First-principles data

- InGa3N2As2 (Cm), (010) surface, 7.2 Å film: r²SCAN electron affinity 4.44 eV
- orthorhombic YNiO3 perovskite, (100)-oriented surface, d_slab = 5.5 Å: LDA electron affinity 5.81 eV
- AlB2P2As (I-4m2), (100) surface, 8.6 Å film: HSE12 electron affinity 4.90 eV
- B4PAs2Sb (R3m), (11-20) surface, 8.5 Å film: MVS electron affinity 4.68 eV
- sodium gallium iodide Na3GaI4 (I4/mmm), (100)-oriented surface, d_slab = 16.0 Å: BEEF-vdW electron affinity 2.74 eV
- rubidium mercury thallium chloride RbHgTlCl6 (P312), (11-20)-oriented surface, d_slab = 3.4 Å: HISS electron affinity 3.95 eV
- RbSrCl2Br (P4/mbm), (100) surface, 3.8 Å film: r²SCAN electron affinity 1.77 eV
- cesium zinc tin telluride Cs2ZnSnTe4 (I-42m), (100)-oriented surface, d_slab = 9.0 Å: r²SCAN electron affinity 3.68 eV